Calculated properties

Within GGA-PBEsol, Na$_5$AsO$_4$Te (P4/nmm) is found to have an elastic stiffness c44 of 16.25 GPa, a maximum phonon frequency at Γ (simulation cell) of 812.7 cm-1, a Poisson's ratio ν$_H$ in the Hill approximation of 0.299, a longitudinal acoustic velocity (polycrystalline average) of 4.215 km/s, a shear sound speed (polycrystalline) of 2.259 km/s and a Debye temperature (elastic) of 276.4 K.
Within GGA-PBEsol, tin at the germanium position in In$_4$GeS$_3$ (Pmmn) (1 out of 4) is found to have a near-Fermi-level density of states (DOS, window half-width ≈ 0.4 eV) of 0.231 states/eV per atom.
A neutral silver monovacancy in Pd$_2$AgSn (P4/mmm) (32-site supercell) was studied in GGA-PBEsol, where its average outward displacement of the defect's nearest neighbors equals -0.048 Å and its maximum displacement of a host atom from its unrelaxed position equals 0.103 Å.
Au$_4$Si(0 0 1) (C222$_1$) (3.9 Å slab) was studied in HSE12s, where its theoretical energy gap equals 0.00 eV.